We ran r2SCAN on HSE06 geometries on F on O's site next to a vacancy of O in θ-Al2O3 (space group C2/m) (charge 0, spin 1/2, on the O site with 3 Al at a mean 1.83 Å and the O site with 3 Al at a mean 1.79 Å, about C1 symmetry) and found that its total spin population on the Al atoms is 0.69 electrons, its total spin population on the F atoms is 0.04 electrons and its total spin population on the O atoms is 0.27 electrons.